DFT results

A dilute Pt solute in tetragonal Ta5Si3 was studied in r2SCAN meta-GGA, where its E_sol(Pt) equals -0.60 eV, its E_sol(Pt) at the solubility limit equals 0.40 eV and its Pt solute misfit volume ΔV equals 3.2 Å3.